{"formula": "rhombohedral ScGaO3", "sg": "#161", "case": "-1% strain applied along the [0001] axis", "xc": "DFT (PBE)", "effective mass of electrons [m₀]": 0.50}
{"formula": "La3TaO7", "sg": "Cmmm", "case": "+1% biaxial strain in the (001) plane", "xc": "DFT (PBE)", "remark": "doubtful", "effective mass of electrons [m₀]": 0.86}
{"formula": "tetragonal Sr2AlNbO6", "sg": "#123", "xc": "DFT (PBE)", "remark": "doubtful", "effective mass of electrons [m₀]": 0.42}
{"formula": "orthorhombic In2Ga4AlN7", "sg": "#44", "xc": "DFT (PBEsol)", "effective mass of electrons [m₀]": 0.13}
{"formula": "monoclinic La3YO6", "sg": "#8", "xc": "DFT (PBE)", "effective mass of electrons [m₀]": 1.32}
{"formula": "cubic BaTiO3", "sg": "Pm-3m", "case": "-0.5% uniaxial strain along [110]", "xc": "GLLB-SC", "effective mass of electrons [m₀]": 0.76, "experimental value": "unstrained BaTiO3 (phase not stated): electron mass = 10 m_e (smallest effective mass, slightly oxygen-deficient)"}
{"formula": "trigonal ScGaSb2", "sg": "#156", "xc": "optB88-vdW", "effective mass of electrons [m₀]": 0.06}
{"formula": "trigonal LaScO3", "sg": "#156", "case": "under 8 GPa", "xc": "DFT (PBEsol)", "effective mass of electrons [m₀]": 1.04}
{"formula": "trigonal ordered Mg0.5Zn0.5Se", "sg": "#156", "xc": "revPBE", "effective mass of electrons [m₀]": 0.14}
{"formula": "tetragonal ordered Sn0.2Si0.8C", "sg": "#119", "case": "+5.4% shear deformation between [100] and [001]", "xc": "PBE+D3(BJ)", "effective mass of electrons [m₀]": 0.30}
{"formula": "tetragonal LiGaO2", "sg": "#92", "xc": "DFT-LDA", "effective mass of electrons [m₀]": 0.40}
{"formula": "rhombohedral GeSi6", "sg": "#160", "case": "(0001) in-plane biaxial strain of -1%", "xc": "GFN1-xTB (tight binding)", "effective mass of electrons [m₀]": 0.36}
{"formula": "ZnO", "case": "lattice fixed to that of MgO", "xc": "DFT (PBE)", "effective mass of electrons [m₀]": 0.15, "experimental value": "unstrained ZnO (wurtzite, P63mc): electron mass = 0.27 m_e"}
{"formula": "tetragonal Pb2HfTiO6", "sg": "#99", "case": "(001) plane strained biaxially by +2%, remaining dimensions unchanged", "xc": "DFT (PBEsol)", "remark": "doubtful", "effective mass of electrons [m₀]": 0.33}
{"formula": "monoclinic Ba2LaNbO6", "sg": "#12", "case": "(010) in-plane biaxial strain of -0.8%", "xc": "DFT (PBEsol)", "effective mass of electrons [m₀]": 0.78}
{"formula": "ZnSnO2", "sg": "P4/nmm", "xc": "PBE+D3(BJ)", "effective mass of electrons [m₀]": 0.38}
{"formula": "trigonal ScInAl2N4", "sg": "#156", "xc": "DFT-LDA", "effective mass of electrons [m₀]": 0.30}
{"formula": "orthorhombic Pb2ZrTiO6", "sg": "#44", "case": "+2.25% shear deformation between [001] and [010]", "xc": "r2SCAN meta-GGA", "effective mass of electrons [m₀]": 1.03}
{"formula": "orthorhombic InAl3B4N8", "sg": "#25", "xc": "PBE+D3(BJ)", "effective mass of electrons [m₀]": 0.56}
{"formula": "monoclinic Bi3V3N8", "sg": "#6", "case": "-2.4% strain applied along the [100] axis", "xc": "DFT (PBE)", "effective mass of electrons [m₀]": 0.65}
{"formula": "tetragonal LaNbO4", "sg": "#115", "xc": "DFT (PBEsol)", "remark": "doubtful", "effective mass of electrons [m₀]": 0.65}
{"formula": "rhombohedral KBe2BO3F2", "sg": "#155", "xc": "DFT (PBEsol)", "effective mass of electrons [m₀]": 0.58}
{"formula": "B2 CsH", "case": "+1.5% shear deformation between [110] and [001]", "xc": "revPBE", "remark": "doubtful", "effective mass of electrons [m₀]": 0.40}
{"formula": "tetragonal Li3AgO3", "sg": "#136", "xc": "DFT (PBE)", "effective mass of electrons [m₀]": 1.13}